Computed values

rhombohedral RbSmSe₂(101̄4)/monoclinic SrBi₂O₄(100) / r²SCAN+rVV10 with HSE06 band edges (remark: 4f levels left out) / VBO (film − the substrate): 1.03 eV / CBO (film − the substrate): 0.01 eV
C2/m TiO(20-1) on R-3m CuRhO2(01-12) / r²SCAN+rVV10 (remark: this method failed a lab check: work of separation) / work of separation (WoS): 3.38 J m⁻²
β-Ga₂O₃(010)–V₃B₂ interface / r²SCAN with HSE06 band edges (remark: this method failed its lab check) / n-SBH: 0.33 eV / p-SBH: 3.86 eV
BAs(001)–V₃Pt interface / DFT-r2SCAN / interface energy: 1.35 J m⁻²